| Formula | Symmetry | System | Functional | Remark | Result |
|---|---|---|---|---|---|
| single Co adatom on the Cu(111) surface alloy with 25 at.% Si in the outermost layer | - | - | PBEsol | the same calculation in r2SCAN+rVV10 missed its lab check on metal adatoms; the added element's arrangement is assumed | atomic adsorption energy with respect to the isolated atom (negative means binding) -3.754 eV |
| gas-phase dissociative electron attachment e⁻ + BiPh2 → BiPh + Ph⁻ | - | - | B2GP-PLYP-D3(BJ)//ωB97X-D3(BJ) | not checked against measurements | thermochemical reaction threshold ΔE(0 K) 1.26 eV |
| zinc-blende GaSb | - | Hf incorporated on the Ga sublattice (Hf_Ga) | DD-RSH-CAM | - | d_NN(Hf–Sb) at q = +1 2.76 Å; off-center displacement of Hf (charge state +1) 0.19 Å; d_NN(Hf–Ga) at q = 0 2.81 Å; off-center displacement of Hf (charge state 0) 2.44 Å; d_NN(Hf–Ga) at q = -1 2.79 Å; off-center displacement of Hf (charge state -1) 2.47 Å |
| Al solute at the CSL-matched Cu(111)‖Mo(110) interface | - | 1.11 nm² of interface per solute atom, supercell with 10:8 surface cells, rotation angle 5.3°, in-plane strains in Mo of 0.3% and -1.7% | r2SCAN | this method missed its lab check; an idealized interface, with no sites tried inside the Mo; the conductor would break within itself first | Δ(2γ_int) per solute atom in the Rice-Wang model, solute on the Mo fracture surface (negative = embrittling) 0.58 eV; solute-induced change in work of separation, with the solute on the Mo side after fracture 0.08 J/m^2 |
| an adatom of C on free-standing monolayer 1T-SnS2 | - | - | HSE06 | the same atoms are lower as another defect; such sites, shapes and spins missed their lab check | minimum C–S distance for defect charge -1 1.62 Å; z(C) − z(outer atomic plane), charge state q = -1 0.62 Å; net Bader charge of C in the -1 charge state -0.66 e; spin magnetic moment per supercell, charge state -2 0.0 μB; minimum C–S distance for defect charge -2 1.59 Å; z(C) − z(outer atomic plane), charge state q = -2 0.61 Å |
| splitting of an adsorbed CO species into atomic C and atomic O, both adsorbed on Ni(111) | - | - | rev-vdW-DF2 | - | C–O distance in the transition state, breaking bond 1.83 Å; ν_imag of the transition state (magnitude, slab frozen) 515 cm^-1; Q_ads^TS (Bader, net) -1.05 e; ΔZPE‡ (forward) -0.05 eV |
| one HCl molecule on free-standing nanoporous graphene (one C6 ring removed, 6 edge atoms each passivated by one H) | - | - | RPBE-D3(0) on r2SCAN+rVV10 geometries | r2SCAN+rVV10 missed its lab check on the few such cases measured; partly strain, at r2SCAN+rVV10's lattice constant | transition-state energy E_TS for crossing the membrane, relative to the free gas 2.14 eV; energy difference between the permeation transition state and the physisorbed state 2.41 eV |
| SnF₄ (001) | - | reaction Sn(hfac)3* + F* → Sn vacancy + SnF(hfac)3(g) at a top Sn atom (originally bonded to 6 F), lateral cell area of 1.65 nm² | r2SCAN+rVV10 | not checked against measurements; a state may be metastable; crowded by its periodic images | desorption energy (E_des) of the etch product 2.61 eV |
| one additional Ru atom in an amorphous SiOₓ network with x = 1.5 | - | q = -1, ensemble mean over amorphous models, lowest-energy site in each | r2SCAN | the glass is a bond-switching model | net spin moment 1 μB |
| Al₀.₂₅Ga₀.₇₅N with Si₃N₄ films on its polar faces | - | N vacancy (charge +2; spin moment 1 μB; 1.8 Å into the amorphous Si3N4 from the interface at the N face (000-1) of Al0.25Ga0.75N; nearest its centre are Si at 1.8 Å, N at 2.7 Å and N at 2.8 Å) in a stack | PBEsol on HSE06 geometries | atoms' shifts narrowly missed their lab check; one small model of the interface | initial-state Si 2p binding energy shift due to the defect, for a single atom 3.3 Å from the defect centre 1.00 eV; initial-state Si 2p binding energy shift due to the defect, for a single atom 3.4 Å from the defect centre 0.42 eV |
| wurtzite GaN co-doped with Ca (16.7% of cation sites) and Zr (16.7% of cation sites) | - | relaxed lattice parameters and positions (zero stress), one Ga₃₂Ca₈Zr₈N₄₈ SQS, no configurational averaging | r2SCAN+rVV10 | - | average Bader charge of Ga 1.63 e; average Bader charge of Ca 1.45 e; average Bader charge of Zr 2.27 e; average Bader charge of N -1.70 e |
| V_O + N near the interface of a-Al₂O₃ on bixbyite In₂O₃(001) | - | z = 0.1 Å into amorphous Al₂O₃, with z = 0 at interface 1 | r2SCAN | one site in one model; includes a wider rearrangement of the stack; the same calculation in HSE06 missed its lab check | E(+3/+2) − E_V in bixbyite In₂O₃ 0.71 eV; E(+2/-1) − E_V in bixbyite In₂O₃ 1.49 eV |
| amorphous Al₂O₃ surface with an OH density of 7.2 nm⁻² | - | reaction C3H7Cl2Si* + H* → C3H8 + Cl2Si* at a full inhibitor layer of trichloro(propyl)silane (bound by Si(nPr)Cl3 + H* → SiC3H7Cl2* + HCl; 2.7 per nm²), lateral cell area: 1.11 nm² | transition-state theory on rev-vdW-DF2//r2SCAN+rVV10 | r2SCAN+rVV10 missed its lab check on layers' densities and losses; a lower path may exist; one patch of a glass that a learned potential made; the saddle may be that of another motion; the slab has a lower form; with estimated vibrations | log10 of the forward reaction rate constant in s⁻¹, T = 250 °C -8.8 |
| the gas-phase dissociation ZrCl3(SMe) → ZrCl2(SMe) + Cl | - | - | PBE0-D3(BJ)//ωB97X-D3(BJ) | not checked against measurements | BDE at 0 K 4.96 eV |
| gas-phase reaction Pt(acac)2 → Pt(acac)(CH3) + CH3C(O)CHCO | - | acac: acetylacetonate | rev-vdW-DF2//PBE0-D3(BJ) | not checked against measurements | molar enthalpy of reaction at 298 K 294.9 kJ mol⁻¹ |
| TiN(111) with a full layer of F in place of the next N layer, with adsorbed AlCl₃ | - | coverage 1.08 × 10¹⁴ cm⁻², molecular state | vdW-DF2 | not checked against measurements; an idealized termination; at best metastable, as a reacted form is lower in r2SCAN+rVV10 | ΔE_ads relative to ½ Al₂Cl₆(g) -0.13 eV |
| Ni(cyclo[CCHCHCHCH])(CH2CHCH2) adsorbed on Al/Ni-terminated NiAl(110) precovered with 12.8 Al per nm² | - | simulation cell of 0.94 nm² in the surface plane | RPBE//rev-vdW-DF2 | the same calculation in rev-vdW-DF2 missed its lab check on clean surfaces; the surface itself rearranges; an adsorbed state may be short-lived | formation energy relative to Ni(s), CH₄(g) and H₂(g) 10.04 eV; weakening of adsorption relative to the clean surface (positive if weaker) -1.09 eV |
| 2H-MoTe₂ | - | Sb incorporated on the Te sublattice (Sb_Te) | r2SCAN+rVV10 with HSE06 band edges + a hydrogenic model with r2SCAN's band mass | this method missed its lab check | acceptor ionization energy (0/−1) 0.08 eV; (0/−1) acceptor level below the conduction band 1.11 eV |
| V_O defect in a stack of m-HfO₂(010) sandwiched between TiN(001) electrodes, with added O at an areal density of 3.7 nm⁻² | - | site in the monoclinic-phase HfO₂ film with 3 Hf bonds, 9.2 Å from the electrode's outermost plane at interface 2, 9.4×10¹³ cm⁻² | HSE06 | one site in one model; the charge is unsure; another charge is nearly as low | formal charge state of the defect at the electrode's E_F 2 e |
| cubic Mo₃Si (molybdenum silicide) | Pm3̄n, No. 223 | interstitial O (Oᵢ) diffusion, p(H₂O) = p(H₂) = 1 bar, assuming a dilute solution and no compound formation | r2SCAN+rVV10 + harmonic transition-state theory on rescaled r2SCAN geometries and vibrations | not checked against measurements | common logarithm of the permeability coefficient in atoms per metre per second at 100 °C -29.4; common logarithm of the permeability coefficient in atoms per metre per second at 400 °C -7.2; common logarithm of the permeability coefficient in atoms per metre per second at 800 °C 3.3 |
| gas-phase reaction PMe3 + H2O → PMe2(OH) + CH4 | - | - | ωB97M(2)//PBE0-D3(BJ) | not checked against measurements; the barrier from the reactants' complex may be much higher | enthalpy of activation, ΔH‡, at T = 298 K for a single step, with separated reactants as the zero of enthalpy 301.5 kJ mol⁻¹ |
| cubic Mo | Im3̄m, No. 229 | solute element Al at the (110)-oriented free surface, surface: vicinal (5 4 1̄), unreconstructed, step direction: [11̄1], terrace width: 11.5 Å, line density: 1 Al per 8.1 Å of step, site: step foot, top layer, substituting Mo | PBEsol | converged only to about 0.04 eV | change in work function (Φ − Φ_clean) 0.01 eV |
| NH₂- and H-passivated Si(100)-(2×1) with one of each on every dimer and the NH₂ groups lined up on a single side of the row | - | reaction NH2* + aniline → NHPh* + NH3, A = 1.18 nm², P = 10 Pa | transition-state theory on ωB97M-V//r2SCAN+rVV10 | not checked against measurements; with estimated vibrations | log10(k_des/s⁻¹) of the gaseous product at 250 °C 12.6 |
| In-Ga-Zn oxide (amorphous, 2:1:2 metal atomic ratio) | - | In atom (bonded to 5 O at 2.08 to 2.22 Å), melt-quench model no. 1, without defects | r2SCAN with semicore states | such values missed their lab check, which had only other elements; a learned potential made the glass | ¹¹⁵In quadrupole coupling C_Q (eQV_zz/h) 390 MHz |
| the gas-phase reaction GeCl2(C2H4) → GeCl2 + C2H4 | - | - | ωB97M-V//PBE0-D3(BJ) | not checked against measurements; a ligand is only loosely held | ΔH_diss(298 K) of the bond 23.4 kJ mol⁻¹; Gibbs free energy of reaction at 298 K and 1 bar -14 kJ mol⁻¹; Gibbs free energy of reaction at 500 K and 1 bar -40 kJ mol⁻¹; Gibbs free energy of reaction at 700 K and 1 bar -66 kJ mol⁻¹ |
| amorphous In-Zn-O with In:Zn = 1:3 | - | Zn atom (bonded to 4 O; 3.94 Å from the defect) at an O vacancy (charge +2; the missing O was bonded to 4 In; nearest metals In at 2.2 Å, In at 2.5 Å, In at 2.6 Å, In at 2.6 Å and Zn at 2.9 Å) | r2SCAN | such values missed their lab check; a learned potential made the glass | C_Q(⁶⁷Zn) 21.3 MHz; asymmetry η_Q of the quadrupole coupling tensor 0.81 |
| pristine Co(0001) | - | reaction Ru(C6H6)(chd) → Ru(chd)* + C6H6* (Ru(C6H6)(chd) = (benzene)(1,3-cyclohexadiene)ruthenium), lateral cell area: 0.84 nm² | r2SCAN+rVV10 | not checked against measurements | energy of the adsorbed products relative to the separated reactants, with surface annealing -2.65 eV |
| the gas-phase reaction Ag(dmap) + H2O → Ag(OH) + Hdmap | - | dmap: 1-dimethylamino-2-propoxo | ωB97M(2)//PBE0-D3(BJ) | not checked against measurements | reaction enthalpy change, ΔH_rxn (298 K) 41.0 kJ mol⁻¹ |
| CH₃C-covered Ru(0001) | - | simulation cell of 1.02 nm² in the surface plane | rev-vdW-DF2 | a forced packing, past saturation | work function at an adsorbate density of 12.8 nm⁻² 3.19 eV; average Bader charge per adsorbate at a coverage of 12.8 nm⁻² -0.37 e |
| Ruddlesden–Popper (RP) compound Ca₂HfO₄ | - | stress-free, space group Pbca, the ideal Ruddlesden-Popper cell's axes a ≤ b, single domain at 0 K and fixed strain | LDA | - | zero-frequency relative permittivity along a 19.7; total (electronic + ionic) dielectric constant along b 19.7; zero-frequency relative permittivity for E ∥ c 14.2 |
| [MoO₂(C₃H₃O₄)(OH)(H₂O)] in aqueous solution | - | distorted octahedral, singlet, ligand bound by 2 carboxyl O, protonated at carboxyl O; ligand, in any protonation state: malonate | ωB97M-V/SMD//B3LYP-D4 with no outer waters | - | energy of the highest occupied molecular orbital -11.288 eV; ε_LUMO (orbital may be diffuse) -0.290 eV; gas-to-solution transfer energy (continuum solvent model) -103.5 kJ mol⁻¹; dipole moment μ 10.84 D |
| Si(001)-(2×1), otherwise clean, 1 subsurface As atom under the site | - | reaction H* + H* → H2(g) (recombinative desorption) at the two atoms of one dimer (Si-H and Si-H), 2.36 nm² slab cell | RPBE//r2SCAN+rVV10 | r2SCAN+rVV10 missed its lab check on barriers | energy barrier 2.47 eV; ΔE‡_rev (adsorbed products) 0.75 eV |